First-principles data

Formula & Space group & System & Method & Remark & Substitution energy [eV] \\
\hline
Rb$_2$ZnGeSe$_4$ & I$\bar{4}$2m & Al$_{\mathrm{Zn}}$, 1 of 4 replaced & GGA-PBEsol & - & 0.02 \\
PtTe & R-3m & Mo substituting for Pt, 1 in 14 & r2SCAN+rVV10 & - & 1.45 \\
indium monosulfide (InS) & Pnnm & Ir$_{\mathrm{S}}$, 1 of 16 replaced & HSE06 hybrid DFT & - & 3.51 \\
HMnCl$_3$ & - & In$_{\mathrm{Mn}}$ in a sheet, 1 of 6 replaced & HSE06 hybrid DFT & not the ground state; doubtful: it includes the strain energy of another functional's geometry & 2.32 \\